DFT results

With hybrid DFT (HSE06), we obtain for a silicon–nitrogen divacancy (V_Si–V_N) in Si₂N₂O (Cmc2₁) (charge +1, spin 1, about C1 symmetry, nucleus: N with 1 N at 1.40 Å and 2 Si at 1.87 to 1.93 Å, 3.67 Å from the atom with the most spin) an isotropic hyperfine parameter A_iso of ¹⁴N of 9.86 MHz, a ¹⁴N dipolar HFCC A_dip (A∥ = A_iso + 2A_dip) of 10.9 MHz, a ¹⁴N NQCC of 4.08 MHz, an asymmetry parameter η of 0.63, a N↑ − N↓ in the atom's Voronoi cell of 0.410 electrons and an atomic s spin population ρs (PAW sphere) of 0.012 electrons. Calculations on Mgᵢ diffusion in wurtzite AlN (path: the lowest for long-range travel within one plane, charge +2) with DFT (r2SCAN) (remark: a rival form or path lies close; not checked against measurements) yield a migration barrier at a hydrostatic volumetric strain of -1.5% of 1.884 eV, a migration barrier at a hydrostatic volumetric strain of +1.5% of 1.831 eV, an Em at -2% biaxial (001) in-plane strain of 1.921 eV, an Em at +2% biaxial (001) in-plane strain of 1.760 eV, a migration energy at -1% strain under uniaxial stress along [100], most favorable orientation of 1.835 eV and a migration energy at +1% strain under uniaxial stress along [100], most favorable orientation of 1.806 eV. With DFT (r2SCAN), we obtain for ZrO₂:Lu (6.25 cat%) in the monoclinic P21/c phase with compensating V_O on 1.56% of sites (εxx = εyy = -2% referred to the polar phase's (001) plane, this phase's own lowest-energy orientation, one SQS realization, Zr₃₀Lu₂O₆₃) (remark: not checked against measurements) an orientationally averaged static dielectric constant, clamped cell of 18.7, an ε⊥ at constant strain (long axis ∥ film normal, twofold axis in the film plane) of 16.1, a mean high-frequency relative permittivity of 4.81, a lowest principal static κ at fixed strain of 15.8, an intermediate principal static dielectric constant (strain-clamped) of 19.8 and a largest principal static dielectric constant at fixed strain of 20.5. Calculations on the reaction O-H* + Mo(NtBu)2(NMe2)2 → O-Mo(NtBu)(NHtBu)(NMe2)2* (Mo(NtBu)2(NMe2)2 = bis(tert-butylimido)bis(dimethylamido)molybdenum) on SiOCH model surface of methylated a-SiO₂ (2.8 Si-CH₃/nm², 1.4 OH/nm²) (supercell area of 1.45 nm²) with r2SCAN+rVV10 (remark: not checked against measurements; one patch of a glass that a learned potential made; the slab may have a lower form) yield a final-state energy with products adsorbed, relative to reactants at infinite separation of -1.32 eV. Calculations on one Xe atom in fluorosilicate glass (SiOF) with 7% F (modelled as Si36F8O68) (at one cell's bottleneck, centred 2.28 Å from the nearest atom of the undisturbed glass, closest contact Xe to O 3.02 Å) with r2SCAN+rVV10 (remark: the glass is a bond-switching model) yield a jump length across the barrier of 4.4 Å, a greatest start-to-end displacement of an atom of the glass matrix in the activated hop of 0.8 Å, a hopping barrier for that one jump from its shallower minimum, using coarser settings of 0.30 eV and an energy barrier for that single jump from its lower-energy side at coarser settings of 0.45 eV. Calculations on CaAg₂Ge₂ (I4/mmm) (structure optimized with r2SCAN) with LAK + Boltzmann transport with a constant mean free path (remark: not checked against measurements) yield a three-axis average of the transverse orbital MR at a field-mean free path product of 100 T nm of 0.65 %, a three-axis average of the transverse orbital MR at a field-mean free path product of 1000 T nm of 22 %, a longitudinal orbital MR (three-axis average, field × mean free path = 100 T nm) of 0.29 % and a longitudinal orbital MR (three-axis average, field × mean free path = 1000 T nm) of 12 %. With transition-state theory on optB88-vdW//r2SCAN+rVV10, we obtain for bis(cyclopentadienyl)dihydridomolybdenum adsorbed on a full inhibitor layer of acetic acid (bound by AcOH → C2H3O* + O* + ½ H2; 3.9 per nm²), less one molecule per cell, on bare molybdenum(110) (1.54 nm² periodic slab, gas held at 10 Pa) (remark: not checked against measurements; with estimated vibrations) a base-10 logarithm of the equilibrium fractional coverage of the intact adsorbate at 250 °C, without reactions of -0.8. Calculations on the CoCl₂ (101̄4) surface (cell area 1.49 nm²) with HSE06-D3(BJ)//r2SCAN+rVV10 yield an energy of the slab's highest occupied electronic state, with the vacuum level at zero of -7.62 eV and a LUMO level of the slab relative to vacuum of -3.72 eV. With transition-state theory on r2SCAN+rVV10, we obtain for the reaction [C6H17N2Si]* + RuCp2 → C5H5* + [C6H17N2Si]Ru(C5H5)* (RuCp2 = bis(cyclopentadienyl)ruthenium) at a full inhibitor layer of bis(dimethylamino)dimethylsilane (bound by SiMe2(NMe2)2 → SiC6H17N2* + ½ H2; 1.9 per nm²) on bare ruthenium(0001) (1.57 nm² periodic slab, gas held at 10 Pa) (remark: not checked against measurements; an unconfirmed saddle; the product can fall back, so it assumes a further step that takes 1 s; with estimated vibrations) a base-10 logarithm of the per-site net rate in s⁻¹ at 150 °C, assuming no competing reactions of -20.6, a base-10 logarithm of the per-site net rate in s⁻¹ at 250 °C, assuming no competing reactions of -19.3 and a base-10 logarithm of the per-site net rate in s⁻¹ at 350 °C, assuming no competing reactions of -18.3. With DFT (r2SCAN), we obtain for an O atom (bonded to 3 In and 1 Zn; to 3 In and 2 Zn without the defect; 3.57 Å from the defect) at interstitial H (charge -1; as a hydroxyl; nearest metals Zn at 2.3 Å, In at 2.5 Å, In at 2.6 Å, In at 2.8 Å and In at 2.8 Å) in amorphous In-Zn oxide (In:Zn = 1:1) (remark: such values missed their lab check; a learned potential made the glass; metals trap two of the electrons, and in HSE06 such forms are almost never as stable as charge +1; includes a lasting rearrangement of the glass) a ¹⁷O QCC (C_Q) of 2.58 MHz and an electric field gradient asymmetry parameter of 0.33. Calculations on CH₃CH₂CH₃ adsorbed on Si-terminated t-WSi₂(112) with rev-vdW-DF2 (remark: this method missed its lab check on binding energies) yield a ΔG of adsorption at 200 °C and a pressure of 10 Pa, harmonic adsorbate model of 0.74 eV, a ΔG of adsorption at 300 °C and a pressure of 10 Pa, harmonic adsorbate model of 0.95 eV and a ΔG of adsorption at 400 °C and a pressure of 10 Pa, harmonic adsorbate model of 1.16 eV. Calculations on F interstitial in amorphous In-Ga-Zn-O (In:Ga:Zn = 2:1:1) (fluoride site in the -1 state, F–cation distances 2.02 Å (Zn) and 2.13 Å (In), EF at the CB edge, ref. ½F₂) with HSE06 (relaxed in HSE06) (remark: a learned potential made the glass; not checked against measurements; one site in one model; includes a lasting rearrangement of the glass) yield a formation energy of the defect in the -1 charge state of -2.80 eV.